DFT results

Crystal	Theory	Remark	Result
gas-phase reaction Al(CH3CH(CH3)O)I2 → AlI2 + CH3CH(CH3)O	PBE0-D3(BJ)	not checked against measurements	ΔH$_{r}$(T = 298 K) 432.5 kJ/mol; reaction entropy change, ΔS$_{r}$, at 298 K and 1 bar 180 J/(mol K)
MoOBr adsorbed on the Si-terminated (112) surface of tetragonal MoSi$_{2}$	detailed balance with unit sticking on r2SCAN+rVV10//rev-vdW-DF2	the same calculation in rev-vdW-DF2 missed its lab check on binding energies	log10 k$_{des}$(200 °C) in s⁻¹ -42.4; log10 k$_{des}$(300 °C) in s⁻¹ -31.8; log10 k$_{des}$(400 °C) in s⁻¹ -24.3